First-principles data

Calculations on Ge2Mo3C3Sn2 (space group P3m1, #156) with r2SCAN (remark: doubtful: it includes the strain energy of another functional's geometry) yield an enthalpy of formation of 0.5 eV/atom.

With PET-OMAD-S (machine-learned potential), we obtain for Al5GaN6 (space group P3m1) an enthalpy of formation of -1.3 eV/atom.

Calculations on PZT 50/50 (Pb2ZrTiO6) (space group P4mm, #99) (under biaxial strain of -3% in the (001) plane) with AM05 yield a hole effective mass (harmonic mean over directions) of 0.500 m0.

With HSE06@PBE, we obtain for SnSi4Ge5 (space group Cm, #8) a computed VBM–CBM gap of 0.9 eV.